PBE gives SnSi3C4 in Amm2 (+3% uniaxial strain along [001]) a lattice constant a of 3.195 Å, a lattice constant b of 6.407 Å, a lattice constant c of 9.406 Å, a density of 4.329 g/cm³, a mean distance to the nearest neighbour of 1.934 Å and a shortest distance from Si to its first shell of neighbours of 1.861 Å.
PBEsol predicts that a 2D sheet of Ga3P2N has an electron affinity of 3.7 eV.
HSEsol predicts that a sheet of Zr3S5Te (remark: doubtful: the step to a band edge, which was taken from another method's bands, may not hold here) has an electron affinity of 5.0 eV.
AM05 gives WCoBa2S6 in Fm-3m, no. 225 (at a pressure of 8 GPa) a magnetic moment of 0.1 μB per atom.
PBEsol gives YLiTe2 in R-3m, no. 166 a shear modulus (Hill average) of 22.34 GPa, a Young's modulus (Hill average) of 55.73 GPa, an elastic constant C11 of 74.60 GPa, an elastic constant C12 of 20.84 GPa and an elastic constant C13 of 21.26 GPa.
LDA predicts that CrSe2 in P-3m1, no. 164 ((0001) in-plane biaxial strain of -0.75%) has a density of states within about 0.2 eV of the Fermi level of 0.645 states/eV per atom, a mean Fermi velocity of 3.193 10⁵ m/s, a spin polarisation near the Fermi level of 76.58 %, a largest spin moment on one atom of 2.258 μB, an energy relative to the unstrained cell of 0.962 meV/atom and a mean in-plane stress, positive in tension of -1.002 GPa.
PBEsol predicts that ordered Ge0.5Si2.5N4 in I-4, no. 82 (at a pressure of 4 GPa) has a static dielectric constant of 10.
PBEsol predicts that ZrN in P63/mmc, no. 194 ((0001)-plane biaxial strain: +3%, cell clamped out of plane) has a density of states within about 0.2 eV of the Fermi level of 0.259 states/eV per atom, an energy relative to the unstrained cell of 40.22 meV/atom and a mean in-plane stress, positive in tension of 17.43 GPa.
PBE+U gives CrHoTeO6 in P-31c, no. 163 a volume of 13 Å³ per atom.
PET-OMat-S (machine-learned potential) gives Ba3SeTe2 in P-6m2, no. 187 a lowest optical phonon at the zone centre (negative if imaginary) of 38.74 cm⁻¹.
AM05 gives InBN2 in R3m, no. 160 (at a pressure of 2.5 GPa) a hole mass (harmonic mean over directions) of 0.356 m_e.
rSCAN gives SbAlO3 in P4mm, no. 99 a hole mass (harmonic mean over directions) of 0.448 m_e.
PBEsol predicts that Ti4CN in I-4m2, no. 119 (uniaxial [100] strain of +1%) has a lattice constant c of 8.789 Å, a density of 4.704 g/cm³, a mean distance to the nearest neighbour of 2.056 Å, a shortest distance from Ti to its first shell of neighbours of 2.044 Å, a longest distance from Ti to its first shell of neighbours of 2.108 Å and a mean transverse strain of -0.212 %.
r2SCAN gives Al5GaN6 in P31m a volume of 11 Å³ per atom.
WC predicts that ZrTaSi2 in R-3m, no. 166 ((0001) in-plane biaxial strain of +2%) (remark: without LO-TO splitting) has a highest zone-center phonon of 368 cm⁻¹.
PBE gives Pt3MgN3F3 in Pm, no. 6 ((001) in-plane biaxial strain of -3%) a longest distance from Pt to its first shell of neighbours of 2.090 Å and a strain normal to the (001) plane of 1.319 %.